First-principles data

We ran rev-vdW-DF2 on r2SCAN+rVV10 geometries on one Cl2 molecule in a-TiSi2O6 (remark: not checked against measurements; a learned potential made the glass; for the intact gas, which may also react with the glass; in some cells counted from a lower form of the glass, or a lower path may be missing) and found that its median permeation activation energy EP (5 cells, maximum along the most favorable pathway through the glass, measured from the free gas) is 1.91 eV and its median diffusion activation energy ED (5 cells, maximum along the most favourable pathway through the glass, measured from the most stable site) is 2.37 eV.
We ran r2SCAN+rVV10 on one HF molecule in a-GeS2 (bottleneck geometry for a single cell: centre to nearest atom of the empty glass 2.37 Å, shortest guest–glass separation H···S 2.02 Å) (remark: not checked against measurements; a learned potential made the glass) and found that its activation energy for permeation, from the gas phase to the top of the easiest path through the glass is -0.11 eV, its energy barrier for diffusion along the easiest path through the glass (highest point minus lowest-energy site) is 0.38 eV and its zero-point energy correction to the permeation barrier is 0.05 eV.